With RPBE at r2SCAN's lattice, we obtain for N on O's site next to a vacancy of O in α-Al2O3 in R-3c (charge 0, C1 symmetry) a mean separation of the defect's nitrogen atom from 4 neighbouring aluminum atoms of 1.862 Å.